First-principles data

r²SCAN gives Zn5ZrSc4 in P4/mmm, no. 123 a shear modulus G of 49.8 GPa, a modulus of elasticity in tension of 126 GPa, a transverse contraction ratio of 0.26, a density of 5.38 g/cm^3, a K of 87.5 GPa and a universal anisotropy index A^U of 1.5.

r²SCAN gives ordered RuGe0.2Si0.8 in P4/mmm, no. 123 a shear modulus G of 110 GPa, a modulus of elasticity in tension of 291 GPa, a transverse contraction ratio of 0.32, a density of 9.09 g/cm^3, a K of 271 GPa and a universal anisotropy index A^U of 0.82.